DFT results

| crystal | system | method | remark | result |
|---|---|---|---|---|
| H-substituted rutile GeO₂ (P42/mnm) ([H] = 7.5×10²⁰ cm⁻³, 1.04% of O sites) | periodic neutral impurities, r2SCAN lattice of the undoped host, spin-orbit coupling neglected | TASK on r²SCAN geometries | not checked against measurements; the Fermi level is uncertain | Fermi energy EF above the conduction-band minimum (CBM) 0.595 eV |
| amorphous mixed oxide of indium, gallium and zinc in the atomic proportions 10:1:1 | In atom (bonded to 4 O; to 5 O without the defect; 2.52 Å from the defect) at an O vacancy holding one H (charge -1; as H on metal; the missing O was bonded to 4 In; nearest metals In at 2.0 Å, In at 2.5 Å, In at 2.5 Å, Ga at 2.7 Å and In at 3.2 Å) | DFT (r2SCAN) | not checked against measurements; a learned potential made the glass; it may ionize in a larger cell; metals trap two of the electrons, and in HSE06 such forms are almost never as stable as charge +1; includes a lasting rearrangement of the glass; without the cell's charged background, about 0.2 eV higher per unit of positive charge; with the core hole its sign may differ | initial-state indium 1s core-electron binding energy minus its mean value in the film without defects 0.53 eV; defect-induced initial-state shift in the In 1s binding energy of the same atom 0.10 eV |
| pre-reaction complex for the gas-phase abstraction reaction SiCl(CH₃)₃ + O → SiCl(CH₂)(CH₃)₂ + OH | S = 1 | ωB97X-D3(BJ) | - | entropy relative to the separated reactants at 298 K and 1 bar -93.3 J/(mol K); net charge of the first reactant fragment from Hirshfeld population analysis 0.00 e; fragment spin population of reactant 1 0.05 |
| the gas-phase protolysis TiBr3Cl + HCl → TiBr2Cl2 + HBr | - | ωB97M-V//ωB97X-D3(BJ) | - | ratio of the Eckart tunneling-corrected to the uncorrected rate constant for the highest TS at 100 °C 1.2; ratio of the Eckart tunneling-corrected to the uncorrected rate constant for the highest TS at 200 °C 1.1; ratio of the Eckart tunneling-corrected to the uncorrected rate constant for the highest TS at 300 °C 1.1; ratio of the Eckart tunneling-corrected to the uncorrected rate constant for the highest TS at 400 °C 1 |